Compound; Symmetry; System; Functional; Remark; Total energy with respect to the R3̄m structure [meV atom⁻¹]
SiP; R3m; -; RPA@r2SCAN; -; 2.14
beta-gallium monosulfide; -; initial symmetry P63/mmc; rev-vdW-DF2; -; -4.83
ordered MgS₀.₅Se₀.₅; P4̄m2, tetragonal; -; PET-OMat-S (machine-learned potential); -; -6.85
ordered SrSe₀.₅Te₀.₅; P4/mmm, tetragonal; -; PBEsol; -; 25.58
ordered CaSe₀.₅Te₀.₅; P4/mmm, tetragonal; -; r2SCAN; -; 27.52
BSe (boron monoselenide); P3̄m1, trigonal; -; optPBE-vdW; -; 1.89
InS (indium(II) sulfide); Fm3̄m, cubic; -; PET-OMat-S (machine-learned potential); doubtful: it includes the strain energy of another functional's geometry; 126.0
AgAlO2; P63/mmc; -; HSE06; doubtful: it includes the strain energy of another functional's geometry; 0.27
AuAlS2; Ibam; -; LDA; doubtful: it includes the strain energy of another functional's geometry; 66.77
MgHfN2; I41/amd; -; PBEsol; -; -8.74
ordered BaS₀.₅Te₀.₅; P4/mmm, tetragonal; -; WC; doubtful: it includes the strain energy of another functional's geometry; 61.31
2H-CuGaO2; P63/mmc; -; B1WC; doubtful: it includes the strain energy of another functional's geometry; 0.36
Bi₂Se₂Te; R3m, rhombohedral; -; PET-OMat-S+D3(BJ) (machine-learned potential); -; -37.69
ordered Mg₀.₅Cd₀.₅O; R3m, rhombohedral; -; LDA; doubtful: it includes the strain energy of another functional's geometry; 104.1
Bi2Te3; R3m; -; optB88-vdW; -; 19.08
CaMgS₂; Cmcm, orthorhombic; -; HSE06; doubtful: it includes the strain energy of another functional's geometry; 63.95
ordered BaSe₀.₅Te₀.₅; R3m, rhombohedral; -; r2SCAN; -; 89.31
AgRhS2; R3m; -; LDA; doubtful: it includes the strain energy of another functional's geometry; 40.17
Sb₂S₂Te; C2/m, monoclinic; -; rev-vdW-DF2; -; 6.01